HgZnS2 (P3m1), -3% uniaxial strain along [11-20] by PBEsol => a-axis length 3.958 Å, unit cell dimension c 6.619 Å, ρ_calc 6.244 g/cm^3, mean NN distance 2.368 Å, minimum first-shell coordination distance d_min of Zn 2.306 Å, longest Zn–X distance (X = first-shell neighbor) 2.387 Å
KBr (Fm-3m), on the lattice of KI by PBEsol => Voigt–Reuss–Hill shear modulus 4.62 GPa, E_VRH 10.48 GPa, elastic constant C11 9.47 GPa, elastic constant C12 2.40 GPa, elastic constant C44 5.53 GPa [measured: unstrained KBr (Fm-3m): shear modulus 7.8 GPa (polycrystal, 298 K), Young's modulus 27 GPa, C11 35 GPa (single crystal, 298 K, adiabatic); unstrained KBr (NaCl structure, Fm-3m): C44 5.1 GPa (298 K, adiabatic); unstrained KBr (NaCl type, Fm-3m): C12 5.8 GPa (single crystal, 298 K, adiabatic)]